According to HSE06 with spin-orbit coupling where it matters, averaged at 300 K, over all directions, orthorhombic MgBe2Te3 [Cmc21] (carriers: holes) has a mean hole mass in HSE06 of 0.55 mₑ.
At the RPBE level, the (0001) surface plane of rhombohedral CoMn2V3O8 [R-3m] (remark: on (0001), C next to Co, O to Co and Mn) shows an energy of CO2's fragments side by side in RPBE of -0.74 eV.
According to r2SCAN+rVV10, hexagonal CaIn2As2 [P63/mmc] has a volume of 26.5 Å³ per atom.
At the DFT-r2SCAN level, orthorhombic CaNd2Os3Si9 [Cmmm] (remark: 4f moments left out) shows a net magnetic moment of 0.00 μB per atom.
At the DFT-r2SCAN level, the (0001) surface plane of trigonal Zr3Pb2C2 [P-3m1] (remark: on (0001), next to Pb) shows a barrier to splitting gaseous H2O in r2SCAN of 1.44 eV, a barrier to splitting adsorbed H2O in r2SCAN of 1.53 eV, a transition-state energy for splitting H2O in r2SCAN of 1.44 eV and an energy of H2O's fragments side by side in r2SCAN of 1.04 eV.
According to DFT-r2SCAN, Zr3Cu3Zn14 [Im-3] has a shear modulus of 69 GPa and a Young's modulus of 170 GPa.
At the DFT-r2SCAN level, the (102) surface plane of tetragonal B4AsP3 [I-42m] shows a surface energy of 1.95 J/m².
According to DFT-r2SCAN, the (001) surface plane of tetragonal Ba4Hf2Nb4O13 [I4/mmm] has a surface energy of 0.58 J/m².
According to DFT-r2SCAN, the (111) surface plane of cubic NbIrSn [F-43m] (remark: may be polar) has a surface energy of 1.99 J/m².
At the DFT-HSE06 level, monoclinic Ge8Se7S [Cc] shows a calculated least direct gap of 1.22 eV.
According to r2SCANh, rhombohedral CuAl31As31I [R3m] has a net magnetic moment of 0.00 μB per atom.
At the DFT-r2SCAN level, the (001) surface plane of orthorhombic Mg3B2N4 [C222] shows an ionization potential of 3.32 eV.
According to DFT-PBEsol, cubic BaNbF7 [Pa-3] has a volume of 13.4 Å³ per atom.
According to DFT-r2SCAN, monoclinic K4Cu3NiS5 [Pm] has a shear modulus of 7 GPa and a Young's modulus of 18 GPa.
At the r2SCAN+rVV10 level, K2ZnZrSe4 [C2/m] shows a density of 4.38 g/cm³ and a cohesive energy of 3.92 eV/atom.
At the DFT-r2SCAN level, orthorhombic Nb6Ir2B9 [Fmmm] shows a density of 9.48 g/cm³, an energy above competing phases of 82 meV/atom, a cohesive energy of 7.08 eV/atom and a states at Fermi level of 0.33 per eV per atom.
According to DFT-r2SCAN, rhombohedral Ca6Zr7Ti(BO3)14 [R-3] has a density of 3.71 g/cm³, an energy above competing phases of 34 meV/atom and a cohesive energy of 6.88 eV/atom.
According to DFT-r2SCAN, trigonal MnAu3Sn4 [P3m1] has a largest atomic moment of 4.27 μB, a magnetisation of 0.27 T, a size of the spin polarisation at Fermi level of 1 % and a lead of parallel spins over the best other order of 12 meV per magnetic atom.
According to DFT-PBEsol, tetragonal La47NbAl16 [I4/mmm] has a density of 6.35 g/cm³, an energy above competing phases of 35 meV/atom and a states at Fermi level of 1.16 per eV per atom.
According to DFT-r2SCAN, orthorhombic CdAl2O4 [Pnma] has a calculated least direct gap of 3.45 eV.
According to r2SCAN+rVV10, rhombohedral Th2CAs [R-3m] has a density of 9.98 g/cm³, an energy above competing phases of 5 meV/atom, a cohesive energy of 6.89 eV/atom and a states at Fermi level of 0.45 per eV per atom.
According to DFT-r2SCAN, Co47RuSi23B [Pm] has a volume of 10.5 Å³ per atom.
According to DD-r2SCANH with spin-orbit coupling, Ba3SiTeSe4 [I4/mcm] has an excess of the least direct gap over the band gap by DD-r2SCANH of 0.00 eV.
According to DFT-r2SCAN, Sc3Mn4Fe14In4Sn14 [Cmmm] has a net magnetic moment of 0.00 μB per atom.